Computed values

Q: What does transition-state theory on rev-vdW-DF2//r2SCAN+rVV10 give for the reaction O-[C3H9Si]* + Ta(NtBu)(NMe2)3 → O-Ta(NtBu)(NMe2)2* + [C3H9Si]NMe2 (Ta(NtBu)(NMe2)3 = (tert-butylimido)tris(dimethylamido)tantalum) at a full inhibitor layer of (dimethylamino)trimethylsilane (bound by SiMe3(NMe2) + H* → SiC3H9* + C2H7N; 2.8 per nm²), less one molecule per cell, on non-crystalline SiO2 with 4.1 surface OH groups per square nanometer (cell footprint 1.45 nm², gas pressure set to 10 Pa) (remark: not checked against measurements; from a constrained structure, not a true saddle; one patch of a glass that a learned potential made; the slab has a lower form; the true top may be higher; with estimated vibrations)?
A: The log10 of the net rate per site in s⁻¹, ignoring competing reactions (150 °C) is -18.0, the log10 of the net rate per site in s⁻¹, ignoring competing reactions (250 °C) is -15.3 and the log10 of the net rate per site in s⁻¹, ignoring competing reactions (350 °C) is -13.4.

Task: estimate the optB88-vdW//r2SCAN+rVV10 result for the reaction O-[C3H9Si]* + HfCl4 → O-HfCl3* + [C3H9Si]Cl at a full inhibitor layer of (dimethylamino)trimethylsilane (bound by SiMe3(NMe2) + H* → SiC3H9* + C2H7N; 3.1 per nm²) on hydroxylated monoclinic HfO2(-111), with 2.3 terminal OH and 2.3 bridging OH per nm² (1.31 nm² cell) (remark: not checked against measurements; a higher saddle may lie on the way).
Answer: transition-state energy (relative to the separated reactants) 2.15 eV and activation barrier (from the adsorbed state) 2.59 eV

Task: estimate the rev-vdW-DF2//r2SCAN+rVV10 result for the reaction MoO2(acac)2 → C10H13MoO6* + H* (by C-H scission, on the surface's metal atoms; MoO2(acac)2 = bis(acetylacetonato)dioxomolybdenum) at a full inhibitor layer of butanethiol (bound by BuSH → C4H9S* + ½ H2; 5.6 per nm²) on clean (100)-oriented TiN surface (A = 1.78 nm² per cell) (remark: not checked against measurements; from a constrained structure, not a true saddle; its electronic state is in doubt; the reference layer relaxed to a lower form).
Answer: activation barrier (from the adsorbed state) 4.37 eV

Task: estimate the transition-state theory on r2SCAN+rVV10 result for the reaction [C4H9S]* + HfCp2Cl2 → Cl* + [C4H9S]Hf(C5H5)2Cl (HfCp2Cl2 = dichlorobis(cyclopentadienyl)hafnium) at a full inhibitor layer of butanethiol (bound by BuSH → C4H9S* + ½ H2; 6.1 per nm²), less one molecule per cell, on bare W(110) surface (cell footprint 1.48 nm², gas pressure set to 10 Pa) (remark: not checked against measurements; from a constrained structure, not a true saddle; the reference layer relaxed to a lower form; with estimated vibrations).
Answer: log10 of the prefactor of the reaction from the adsorbed state in s⁻¹ (250 °C) 12.0 and log10 of the rate constant of the reaction from the adsorbed state in s⁻¹ (250 °C) -34.9